transition-state theory on r2SCAN+rVV10 predicts that the reaction Ru(EtCp)2 → C14H17Ru* + H* (by C-H scission; Ru(EtCp)2 = bis(ethylcyclopentadienyl)ruthenium) at a full inhibitor layer of pentanenitrile (bound by BuCN → C5H8N* + ½ H2; 2.5 per nm²) on clean (0001) facet of Ru (10 Pa gas pressure, 1.57 nm² cell) (remark: not checked against measurements; an unconfirmed saddle; assumes that the H is carried off; with estimated vibrations) has a log10 of the net turnover frequency in s⁻¹ at 150 °C, neglecting competing reactions of 1.4, a log10 of the net turnover frequency in s⁻¹ at 250 °C, neglecting competing reactions of 0.8 and a log10 of the net turnover frequency in s⁻¹ at 350 °C, neglecting competing reactions of 0.5. PBE0-D3(BJ)//ωB97X-D3(BJ) predicts that the reaction CF₃SO₃H(g) + e⁻ → SO₂(OH)⁺(g) + CF₃(g) + 2e⁻ (parent molecule: trifluoromethanesulfonic acid) (remark: not checked against measurements) has a minimum energy thermochemically required for the reaction at 0 K of 12.36 eV.